Computed values

The (100) facet of CaGa4 in I4/mmm (13.0 Å thick layer) was studied in PBEsol+D3(BJ), where its work function equals 3.89 eV.
The (010) surface of VNbO4 in Pbcn (11.5 Å film) was studied in GGA-PBEsol (remark: doubtful: this method may have relaxed the cell to another structure than the given one), where its work function equals 4.52 eV.
Within r2SCAN meta-GGA, a (110) slab of Ti5Ru3 (≈9-Å-thick layer) is found to have a work function of 4.37 eV.
Within MVS, a (010) slab of MgSc3Zn (thickness ≈ 10 Å, indexed as {001} in the underlying tetragonal cell) is found to have a work function of 3.45 eV.
The (100) facet of BaCaCuO3 in C2/m (6.2 Å thick layer) was studied in r2SCAN+D3(BJ)-ATM (remark: doubtful), where its work function equals 1.84 eV.
The (010) surface of Ga5Ge in Cmmm (11.9 Å film) was studied in GGA-PBEsol, where its work function equals 4.28 eV.
A (001) film of NiAu2 (about 13 Å thick) was studied in HSE06 hybrid DFT (remark: doubtful), where its work function equals 4.67 eV.
Within r2SCAN meta-GGA, a two-dimensional (2D) nanosheet of HfTaS3Se in Pm (2 layers thick) (remark: doubtful) is found to have a work function of 5.21 eV.
The (101) facet of MgSc5Ir4 in P4/mmm (12.3 Å thick layer) was studied in DFT-LDA, where its work function equals 3.27 eV.
The (001) facet of Zr5C4N in Immm (16.4 Å thick layer) was studied in BEEF-vdW, where its work function equals 3.45 eV.
The (110) facet of Sc3Hf4Zr4 in Immm (7.7 Å thick layer) was studied in HSE06 hybrid DFT, where its work function equals 4.29 eV.
Within DFT-LDA, the (110) facet of Rh2NiAl3 in P4/mmm (8.4 Å thick layer) is found to have a work function of 4.88 eV.
Within BEEF-vdW, a two-dimensional (2D) nanosheet of HfZrTaS6 is found to have a work function of 5.49 eV.
Within r2SCAN meta-GGA, the (110) surface of Hf3MoRu2 in P4/mmm (4.5 Å film) is found to have a work function of 3.91 eV.
The (110) facet of Heusler TiPd2In (11.2 Å thick layer) was studied in optB88-vdW, where its work function equals 4.52 eV.
The (101) surface of CaLa2Cu2O6 in I4/mmm (7.4 Å film) was studied in HSE06 hybrid DFT, where its work function equals 4.53 eV.
A (10-10) slab of Mo2GaC (around 8 angstroms thick, outermost gallium swapped out for indium) was studied in r2SCAN meta-GGA, where its work function equals 4.28 eV.
Within r2SCAN meta-GGA, the (100) facet of BaPtSi3 in I4mm (8.8 Å thick layer) is found to have a work function of 3.60 eV.
Within r2SCAN+D3(BJ), the (100) facet of VO in P4/nmm (12.6 Å thick layer) is found to have a work function of 3.13 eV.
Within GGA-PBEsol, the (101) surface of La4YSn3 in I4/mcm (13.9 Å film) is found to have a work function of 3.19 eV.
Within GGA-PBEsol, the (100) facet of HfZr2CN2 in I4/mmm (9.7 Å thick layer) is found to have a work function of 3.03 eV.
A (010) slab of PdNiSn (with a thickness of about 9 Å, orientation given in the ordered crystal's own axes) was studied in GGA-PBEsol, where its work function equals 4.63 eV.
Within HSE06 hybrid DFT, the (100) facet of V2Pt3Pd in Cmmm (7.7 Å thick layer) is found to have a work function of 4.96 eV.
Within r2SCAN meta-GGA, the (11-20) facet of TiVC in R3m (6.0 Å thick layer) is found to have a work function of 3.18 eV.